Simulation summary

With r2SCAN, we obtain for orthorhombic Sr3Cr2O5 in Immm a heat of formation of -2.62 eV/atom. Calculations on monoclinic TlBiO2 in Pm with HSE06 with spin-orbit coupling yield an offset of the smallest direct gap above the band gap from the HSE06 hybrid functional with spin-orbit interaction of 0.02 eV. Calculations on orthorhombic HfTeO4 in Pca21 with r²SCAN, of the electrons alone, at long wavelengths yield a n_max − n_min of 0.152 and an index of refraction (n) of 2.205. Calculations on the (1 1 0) cubic Li2AgAu surface in Fm-3m with PBEsol yield an E_vac − E_F of 3.64 eV.